Computed values

When an interstitial N atom (N_{i}) in HZO (HfZrO4) in Pc, No. 7 (spin-polarized, total moment 0 μB at charge state +1 and 1 μB at charge state 0) is calculated with DD-r²SCAN (remark: a lower electronic state was found; one vibration describes it poorly; the host also self-traps holes; such barriers missed their lab check, and real ones can be far lower), the classical capture barrier from the configuration-coordinate curves (hole capture at charge 0) is 0.25 eV.
We ran r2SCAN on Sn on the Hf site complexed with C on the O site (SnHf–CO) in baddeleyite-type hafnium oxide (O site, CN = 3 (Hf), d_avg = 2.08 Å, M = 2 μB (q = 0), 1 μB (q = -1), metastable at q = -1) (remark: one charge is never the lowest (negative U); the spin is unsure; such barriers missed their lab check, and real ones can be far lower) and found that its classical capture barrier from the configuration-coordinate curves (electron capture at charge 0) is 0.35 eV and its Marcus capture barrier (electron capture at charge 0) is 0.37 eV.
We ran DD-r²SCAN on a substitutional In atom complexed with a substitutional Ga atom (InGe–GaGe) in germanium (Ge) (spin-polarized, total moment 1 μB at charge state -1 and 0 μB at charge state -2) (remark: the pair isn't bound at some charges; such barriers missed their lab check, and real ones can be far lower) and found that its classical capture barrier from the configuration-coordinate curves (electron capture at charge -1) is 0.05 eV.
We ran HSE06 on B on Si's site next to Ga on Si's site in diamond cubic Si in Fd-3m (net spin 0 μB at charge 0 and 1 μB at charge -1) (remark: the spin is unsure; from an extrapolated curve; such barriers missed their lab check, and real ones can be far lower) and found that its classical capture barrier from the configuration-coordinate curves (hole capture at charge -1) is 0.00 eV.